3R-MoSe2 (R3m) by r2SCAN+rVV10 → average self-force constant of Mo 353 N/m, average self-force constant of Se 189 N/m
BaAg2SiS4 (I222) by r²SCAN → average self-force constant of Ag 48 N/m, average self-force constant of Ba 60 N/m, average self-force constant of Si 295 N/m, average self-force constant of S 135 N/m
MgNi$_2$O$_3$ (Immm) by r2SCAN+U → average self-force constant of Mg 178 N/m, average self-force constant of Ni 209 N/m, average self-force constant of O 185 N/m
La$_2$O (P4/mmm) by r²SCAN → average self-force constant of La 70 N/m, average self-force constant of O 68 N/m
Na2AgAs (Cmcm) by r²SCAN → average self-force constant of Na 28 N/m, average self-force constant of Ag 89 N/m, average self-force constant of As 93 N/m
InZr$_3$F$_{15}$ (R$\bar{3}$c) by r²SCAN → average self-force constant of In 333 N/m, average self-force constant of Zr 415 N/m, average self-force constant of F 132 N/m
Ag$_2$HgSiTe$_2$Se$_2$ (C2) by r2SCAN+rVV10 → average self-force constant of Ag 52 N/m, average self-force constant of Hg 57 N/m, average self-force constant of Si 197 N/m, average self-force constant of Te 116 N/m, average self-force constant of Se 124 N/m
Cu$_2$MnCr$_3$Se$_8$ (R$\bar{3}$m) by r²SCAN → average self-force constant of Cu 83 N/m, average self-force constant of Mn 144 N/m, average self-force constant of Cr 156 N/m, average self-force constant of Se 130 N/m
langasite-type La$_3$Ga$_5$HfO$_{14}$ by r²SCAN → average self-force constant of La 170 N/m, average self-force constant of Ga 366 N/m, average self-force constant of Hf 395 N/m, average self-force constant of O 216 N/m
Ca3Ga3NbSi2O14 (P321) by r²SCAN → average self-force constant of Ca 106 N/m, average self-force constant of Ga 365 N/m, average self-force constant of Nb 489 N/m, average self-force constant of Si 740 N/m, average self-force constant of O 273 N/m
Ba$_2$MgSb$_2$ (Ibam) by r2SCAN+rVV10 → average self-force constant of Ba 50 N/m, average self-force constant of Mg 77 N/m, average self-force constant of Sb 71 N/m
Fe$_2$In$_2$O$_7$ (Fd$\bar{3}$m) by r2SCAN+U → average self-force constant of Fe 308 N/m, average self-force constant of In 175 N/m, average self-force constant of O 154 N/m
CrNb$_2$O$_6$ (C2/c) by r2SCAN+U → average self-force constant of Cr 237 N/m, average self-force constant of Nb 484 N/m, average self-force constant of O 221 N/m
SbTeSe (C2/m) by r2SCAN+rVV10 → average self-force constant of Sb 95 N/m, average self-force constant of Te 75 N/m, average self-force constant of Se 87 N/m
DyTiO$_3$Cl (C2/m) by r²SCAN → average self-force constant of Dy 228 N/m, average self-force constant of Ti 352 N/m, average self-force constant of O 218 N/m, average self-force constant of Cl 67 N/m
CoTa$_2$F$_{12}$ (P$\bar{1}$) by r2SCAN+U+rVV10 → average self-force constant of Co 205 N/m, average self-force constant of Ta 745 N/m, average self-force constant of F 169 N/m